Hf on Ge's site in Hf3GeO8 (I-42m) (in the growth that favours it most) was studied in r2SCAN with HSE06 band edges (remark: further charges may be stable), where its defect formation enthalpy with the Fermi energy at midgap equals 0.85 eV. Si on V's site in α-V2O5 (Pmmn) (in the growth that favours it most) was studied in r2SCAN+rVV10 with HSE06 band edges, where its defect formation enthalpy with the Fermi energy at midgap equals 2.81 eV. Within r2SCAN with HSE06 band edges, Pb on Bi's site in Bi6HfO8(PO4)2 (C2) (site 4c at 0.01 0 0.35, in the growth that favours it most) is found to have a defect formation enthalpy with the Fermi energy at midgap of 0.31 eV. Within r2SCAN with HSE06 band edges, Ca_i in CaZn3O4 (Cm) (growth conditions giving the lowest defect formation energy) (remark: further charges may be stable) is found to have a defect formation enthalpy with the Fermi energy at midgap of 0.10 eV. Mo_V in wolframite-type InVO4 (growth conditions giving the lowest defect formation energy) was studied in r2SCAN with HSE06 band edges (remark: further charges may be stable), where its defect formation enthalpy with the Fermi energy at midgap equals -0.96 eV. Co_W in Rb2WO4 (C2/m) (growth conditions giving the lowest defect formation energy) was studied in r2SCAN with HSE06 band edges, where its defect formation enthalpy with the Fermi energy at midgap equals 1.69 eV. Within r2SCAN with HSE06 band edges, V_N in Ba3ZnON2 (P4/mmm) (growth conditions giving the lowest defect formation energy) (remark: further charges may be stable) is found to have a defect formation enthalpy with the Fermi energy at midgap of -0.38 eV. Mn_In in chalcopyrite AgInSe2 (growth conditions giving the lowest defect formation energy) was studied in r2SCAN+rVV10 with HSE06 band edges (remark: further charges may be stable), where its defect formation enthalpy with the Fermi energy at midgap equals 0.57 eV. Within r2SCAN with HSE06 band edges, Cr_V in tetragonal scheelite BiVO4 (I41/a) (growth conditions giving the lowest defect formation energy) (remark: further charges may be stable) is found to have a defect formation enthalpy with the Fermi energy at midgap of 0.14 eV. Within r2SCAN with HSE06 band edges, La_Ba in Ba2Bi2O5 (P21/c) (growth conditions giving the lowest defect formation energy) is found to have a defect formation enthalpy with the Fermi energy at midgap of 0.25 eV. W_Nb in Sr4AlNbO8 (P21/c) (growth conditions giving the lowest defect formation energy) was studied in r2SCAN with HSE06 band edges, where its defect formation enthalpy with the Fermi energy at midgap equals -0.98 eV. Ce_C in cubic diamond (C) (growth conditions giving the lowest defect formation energy) was studied in r2SCAN with HSE06 band edges, where its defect formation enthalpy with the Fermi energy at midgap equals 18.81 eV.